* PbAu3O6 (space group R-3): DFT (r2SCAN) mass density 8.97 g/cm3, ΔE vs. competing phases 179 meV atom⁻¹, energy of cohesion 3.29 eV atom⁻¹, density of states at the Fermi level 0.23 per eV per atom